Simulation summary

Task: estimate the transition-state theory on r2SCAN+rVV10 result for MoO2Cl2 adsorbed on a full inhibitor layer of (dimethylamino)trimethylsilane (bound by SiMe3(NMe2) → SiC5H14N* + ½ H2; 1.9 per nm²) on bare ruthenium(0001) (1.57 nm² cell, gas at 10 Pa) (remark: not checked against measurements; it binds more strongly between the inhibitors; with estimated vibrations).
Answer: log10(equilibrium coverage) of the molecularly adsorbed species at 400 °C, as a fraction of sites and with reactions neglected -4.3

Q: What does r2SCAN give for Cu-for-W substitution in amorphous WN (mean over sites) (remark: not checked against measurements; a learned potential made the glass; some hops differ from the host atom's; only 2 sites gave a value; sites were chosen for an easy hop of the host's atom)?
A: The vacancy binding energy, E<sub>b</sub>, with a neighbouring W vacancy (positive if attractive) is -0.03 eV.

Task: estimate the HSE06 result for Se-substitutional Y in freestanding ML 1T-PtSe<sub>2</sub> (remark: the same atoms are lower as another defect; such sites, shapes and spins missed their lab check).
Answer: spin magnetic moment per supercell, charge state +1 0.0 Bohr magnetons, nearest-neighbor Y–Pt distance in charge state +1 2.66 angstrom, q<sub>Bader</sub>(Y), charge state +1 1.93 e, spin magnetic moment per supercell, charge state 0 1 Bohr magnetons, nearest-neighbor Y–Pt distance in charge state 0 2.62 angstrom and q<sub>Bader</sub>(Y), charge state 0 1.82 e

Task: estimate the r2SCAN result for cubic zinc-blende AlN with 8.33% of the cations substituted by B (stress-free, one quasi-random Al44B4N48 cell) (remark: not checked against measurements).
Answer: energy relative to the wurtzite-type (B4) structure 44.4 meV per formula unit

Task: estimate the r2SCAN+rVV10 result for a 5-atom Al cluster on a θ-TaN(0001) slab whose next N plane is replaced entirely by NH (lowest form found, unreacted with the surface) (remark: this method missed its lab check; the program warned about an electronic state; the slab's magnetism may be an artefact; an idealized termination).
Answer: cluster binding energy per atom vs. separated adatoms on the surface (positive = bound) -0.62 eV, energy per metal atom referenced to the bulk phase of the metal 0.36 eV, cohesive energy per atom of the adsorbed cluster, including its bonding to the surface, vs. free atoms (positive = bound) 3.38 eV and energy cost of dividing into two surface-bound clusters with 3 and 2 atoms -0.57 eV

Task: estimate the optB88-vdW//r2SCAN+rVV10 result for methylsilane adsorbed on p(2×2) asymmetric-dimer structure of clean Si(100) (1.18 nm² cell) (remark: not checked against measurements).
Answer: molecular E<sub>ads</sub>, negative for exothermic adsorption -0.61 eV

Q: What does RPBE//r2SCAN+rVV10 give for the reaction H(surface) + HI(g) → I(surface) + H2(g) on 2×1-reconstructed Si<sub>0.5</sub>Ge<sub>0.5</sub>(100) surface, one H per dimer atom, after 3.3 H per square nanometre are replaced by I (1.23 nm² cell) (remark: r2SCAN+rVV10 missed its lab check on metals; one random arrangement of the alloy)?
A: The ΔE<sub>r</sub> averaged over coverage from 0 to this value is -0.73 eV and the mean energy change of the reaction on going from 1.6 nm⁻² to this coverage is -0.69 eV.

Q: What does r2SCAN-D4//ωB97X-D3(BJ) give for the gas-phase dissociative electron attachment e⁻ + AsMe2(iPr) → AsMe(iPr) + CH3⁻ (remark: not checked against measurements)?
A: The 0 K thermochemical threshold energy is 2.68 eV.

Task: estimate the PBE0-D3(BJ)//ωB97X-D3(BJ) result for YCl<sub>2</sub>(SH) → YCl<sub>2</sub> + SH (gas phase) (remark: not checked against measurements).
Answer: bond dissociation energy D_0 3.98 eV

Task: estimate the RPBE//rev-vdW-DF2 result for WOF adsorbed on Si-terminated tetragonal WSi2(112) (remark: the same calculation in rev-vdW-DF2 missed its lab check).
Answer: surface binding energy of the adsorbate, E<sub>b</sub> (negative if bound) -4.93 eV and energy of formation from W(s), HF(g), H<sub>2</sub>O(g) and H<sub>2</sub>(g) -1.48 eV

Q: What does r2SCAN give for an In atom (with a share of the trapped electrons; neighbours O at 2.11, 2.25 and 2.32 Å; nearest metal Ga at 3.12 Å; 3.23 Å from the defect) at interstitial H (charge -1; as a hydroxyl; nearest metals Ga at 2.3 Å, Ga at 2.4 Å, Ga at 3.0 Å, Ga at 3.0 Å and Ga at 3.1 Å) in InGaZnO<sub>4</sub> in a low-density amorphous state at 5.53 g/cm³ (remark: a learned potential made the glass; metals trap two of the electrons, and in HSE06 such forms are almost never as stable as charge +1; includes a lasting rearrangement of the glass)?
A: The defect-induced increase in the s-electron population of the atom's sphere is 0.21.

Task: estimate the PBE0-D3(BJ)//ωB97X-D3(BJ) result for the loss of Cl⁻ from ZrCl<sub>2</sub> on gas-phase electron attachment to leave neutral ZrCl (remark: not checked against measurements; a ground state's spin is unsure).
Answer: 0 K thermochemical threshold energy 1.74 eV

Task: estimate the PBE0-D3(BJ)//ωB97X-D3(BJ) result for the gas-phase dissociation GeMe2(OMe) → GeMe(OMe) + CH3 (remark: not checked against measurements).
Answer: bond dissociation energy D_0 1.60 eV

Task: estimate the transition-state theory with Eckart tunneling on PW6B95-D3(BJ)//ωB97X-D3(BJ) result for the gas-phase silylation SnCl2 + Si2H6 → Sn(SiH3)Cl + SiH3Cl (remark: not checked against measurements).
Answer: common logarithm of the high-pressure limiting rate coefficient in cm³ molecule⁻¹ s⁻¹ at 100 °C -29.3, common logarithm of the high-pressure limiting rate coefficient in cm³ molecule⁻¹ s⁻¹ at 200 °C -26.2, common logarithm of the high-pressure limiting rate coefficient in cm³ molecule⁻¹ s⁻¹ at 300 °C -24.1 and common logarithm of the high-pressure limiting rate coefficient in cm³ molecule⁻¹ s⁻¹ at 400 °C -22.6

Q: What does r2SCAN+rVV10 give for the P21/c monoclinic phase of Hf<sub>0.5</sub>Zr<sub>0.5</sub>O<sub>2</sub> with La dopants at 12.5% of cation sites and charge-neutralizing O vacancies at 3.12% of sites (clamped to the polar phase's (111) plane at +2% biaxial strain, in its own lowest orientation, one quasi-random Hf14Zr14La4O62 cell) (remark: not checked against measurements)?
A: The short lattice constant of the pseudocubic cell is 5.059 angstrom, the middle pseudocubic lattice parameter is 5.196 angstrom and the longest edge of the pseudocubic cell is 5.361 angstrom.

Task: estimate the harmonic transition-state theory on r2SCAN+rVV10//rev-vdW-DF2 result for CH<sub>3</sub>CH(CH<sub>3</sub>)NCCHNC(CH)CH<sub>3</sub>(a) → CH<sub>3</sub>CH(CH<sub>3</sub>)NCCHNC(C)CH<sub>3</sub>(a) + H(a) on CoAl(110)-Al/Co (remark: the same calculation in rev-vdW-DF2 missed its lab check on barriers; the program warned about an electronic state; the slab's lower magnetic state isn't used).
Answer: log10 of the forward rate constant in s⁻¹ at 200 °C 6.4, log10 of the forward rate constant in s⁻¹ at 300 °C 7.6 and log10 of the forward rate constant in s⁻¹ at 400 °C 8.5

Q: What does optB88-vdW//rev-vdW-DF2 give for the reaction Ti(N(CH3)2)2(NH2)Cl2* → Ti(N(CH3)2)2Cl2* + NH2* on N/Ti-terminated TiN(100) (remark: the same calculation in rev-vdW-DF2 missed its lab check)?
A: The forward barrier E<sub>a</sub>,fwd, referenced to the adsorbed reactant is 1.13 eV.

Task: estimate the r2SCAN ΔSCF on HSE06 geometries result for a Ga atom (bonded to 4 N at 1.94 to 1.97 Å; 4.9 Å from the defect's centre; 5.9 Å into the GaN from the interface at the Ga face (0001) of GaN) at interstitial H (charge -1; 5.2 Å into the GaN from the interface at the Ga face (0001) of GaN) in a stack of SiO<sub>2</sub> on polar GaN surfaces (remark: atoms' shifts narrowly missed their lab check; one small model of the interface).
Answer: ΔBE(Ga 2p) vs. the interior average of defect-free GaN -0.31 eV

Task: estimate the RPBE on r2SCAN+rVV10 geometries result for single Mo atom on suspended pristine graphene, 6% biaxial tension applied (remark: the same calculation in r2SCAN+rVV10 missed its lab check).
Answer: E<sub>b</sub> at the lowest-energy site, relative to the free atom (positive = bound) 0.50 eV and relative energy of the permeation transition state (reference: isolated atom) 3.75 eV

Task: estimate the PBE0-D3(BJ) on r2SCAN+rVV10 geometries result for the reaction As-Se + H2O → As-OH + H-Se of one molecule with one As-Se bond in vitreous As<sub>2</sub>Se<sub>3</sub> (at one 2.4 Å bond picked as typical, with the attacked As bonded to 3 Se, and the leaving Se to 1 Se and 1 As at an angle of 97° to the bond) (remark: not checked against measurements; a learned potential made the glass).
Answer: pre-reaction complex (PRC) formation energy from the free gas molecule and the empty glass host -0.51 eV

Q: What does B2GP-PLYP-D3(BJ)//ωB97X-D3(BJ) give for gaseous TiI2 (name: titanium diiodide)?
A: The VIE is 8.00 eV.

Task: estimate the r2SCAN+rVV10 result for polar orthorhombic (Pca21) Hf0.5Zr0.5O2 ((001) film at -1% biaxial strain, one quasi-random Hf16Zr16O64 cell, uniform polarization reversal with oxygen crossing the cation planes, through Pbcm) (remark: this method missed its lab check; real films switch at far lower fields).
Answer: intrinsic coercive field from the maximum slope of the switching path, forward 16.0 MV/cm and intrinsic coercive field from max. dE/dP along the path, backward switching 16.0 MV/cm

Q: What does B2GP-PLYP-D3(BJ)//ωB97X-D3(BJ) give for F⁻ formation from gaseous C<sub>2</sub>F<sub>3</sub>Cl by electron-induced ion-pair dissociation, leaving CF<sub>2</sub>CCl⁺ (parent molecule: chlorotrifluoroethylene) (remark: not checked against measurements; a ground state's spin is unsure)?
A: The 0 K thermochemical threshold energy is 11.03 eV.

Task: estimate the ωB97M-V//ωB97X-D3(BJ) result for the gas-phase ion-pair formation e⁻ + YMe2(OH) → YMe(OH)⁺ + CH3⁻ + e⁻ (remark: not checked against measurements).
Answer: 0 K thermochemical threshold energy 8.43 eV

Q: What does HSE06-D3(BJ)//r2SCAN+rVV10 give for the reaction RuO4 → RuO4* (in which the surface's Si-N bond parts) at a full inhibitor layer of benzenethiol (bound by PhSH + NH2* → C6H5S* + NH3; 3.4 per nm²), less one molecule per cell, on a-Si<sub>3</sub>N<sub>4</sub> with 4.3 NH<sub>2</sub>/nm² and 4.3 NH/nm² (1.16 nm² cell) (remark: not checked against measurements; a higher saddle may lie on the way; from a constrained structure, not a true saddle; its edge-sharing tetrahedra may be unusually reactive; one patch of a glass that a learned potential made; the slab has a lower form)?
A: The apparent barrier (transition state vs. separated reactants) is 1.52 eV, the ΔE‡ (from the adsorbed state) is 2.07 eV and the transition-state energy difference between the inhibited and uninhibited surfaces (inhibited − uninhibited, each at its best site) is 0.96 eV.

Task: estimate the RPBE//rev-vdW-DF2 result for the reaction Ru(tmm)* → Ru* + tmm* on Al-terminated RuAl(100) (tmm: trimethylenemethane) (remark: this method puts whole depositions too far uphill).
Answer: surface reaction energy ΔE, each adsorbate in its own cell 0.01 eV

Q: What does HISS give for O_i near the SiO<sub>2</sub>/Si<sub>0.75</sub>Ge<sub>0.25</sub>(110) interface, Si<sub>0.75</sub>Ge<sub>0.25</sub> coherently strained to Si (0.3 Å into the Si0.75Ge0.25 from interface 1, bonded to 2 Si at charge 0) (remark: one site in one model; shallow levels aren't counted)?
A: The stable charge state across the Si<sub>0.75</sub>Ge<sub>0.25</sub> band gap is 0.00 e.

Task: estimate the r2SCAN+rVV10 result for a tetragonal BaTiO<sub>3</sub>(001) film (space group P4mm) between two short-circuited RuO<sub>2</sub>-terminated SrRuO<sub>3</sub>(001) electrodes (17 cation planes thick, ending in BaO, cubic perovskite SrRuO3 strained to fit the film, abrupt single-domain model, with Ca in place of all the outermost cations at its top interface, polarized away from the top interface) (remark: not checked against measurements; sensitive to spin; a band edge is near the Fermi level in r2SCAN+rVV10, so carriers may spill into the film).
Answer: electric displacement at the centre of the film 21.0 μC cm⁻²

Task: estimate the RPBE at r2SCAN's lattice result for the nitrogen–oxygen complex (N<sub>O</sub>–O<sub>N</sub>) in Si<sub>2</sub>N<sub>2</sub>O [Cmc2<sub>1</sub>] (charge 0, C1 symmetry, local vibrational mode: the highest of 2, an asymmetric Si-N-Si stretch) (remark: its lab check passed, but had no case like this).
Answer: harmonic frequency 1304 cm^-1

Task: estimate the HSE06 + one-dimensional multiphonon theory result for hafnium-site magnesium in monoclinic HfO<sub>2</sub> [P2<sub>1</sub>/c] (net spin 1 μB at charge -1 and 0 μB at charge -2) (remark: one charge is never the lowest (negative U); the host also self-traps holes; from an extrapolated curve; near or past the s-wave limit, so it only shows fast capture; such values missed their lab check badly, and real capture can be far faster).
Answer: direct nonradiative multiphonon hole capture cross section at T = 300 K, initial charge state -2 4.3e-12 cm², direct nonradiative multiphonon hole capture cross section at T = 150 K, initial charge state -2 9.8e-12 cm², direct nonradiative multiphonon hole capture cross section at T = 450 K, initial charge state -2 2.5e-12 cm², hole trapping coefficient at 300 K via direct multiphonon emission, trap charge state -2 prior to capture 2.9e-05 cm³/s and apparent activation energy E<sub>σ</sub> for hole capture at charge -2, from the cross-section near 300 K -0.03 eV

Task: estimate the RPBE//r2SCAN+rVV10 result for the etch step *ZrF5 + HCl(g) → *ZrF5-Cl + H (on 1 O) (HCl splitting its H-Cl bond) on fluorinated monoclinic ZrO2(-111), with 18.0 F per nm² (1.33 nm² cell) (remark: not checked against measurements; a lower path may exist; a surface atom is also pulled from its site; the surface is metastable, as it has a lower form).
Answer: intrinsic activation barrier (referenced to the adsorbed reactants) 1.16 eV, E(TS) − E(separated reactants) 1.46 eV and overall energy barrier (largest rise from any state to a later one) 1.46 eV

Task: estimate the RPBE//rev-vdW-DF2 result for the reaction Co(CH2CHCH2)(CO)* → Co(CO)* + CH2CHCH2* on Si-terminated CoSi2(111).
Answer: forward barrier E<sub>a</sub>,fwd, referenced to the adsorbed reactant 0.31 eV